Calculated properties

| crystal | space group | system | theory | result |
|---|---|---|---|---|
| M-type TaGdO4 | C2/c | face: (0 1 1) | r2SCAN | average surface energy γ_avg of the Wulff particle 1.08 J m-2; surface area fraction of the dominant form on the equilibrium crystal shape 30 %; flatness of the crystal's equilibrium form 1.363; crystal elongation from the Wulff construction 1.16; sphericity Ψ of the equilibrium particle shape 0.91; E_f of a 5 nm nanoparticle -3.395 eV per atom |
| orthorhombic V5SiC2 | Immm | (012) slab | r2SCAN | γ_surf 2.81 J m-2 |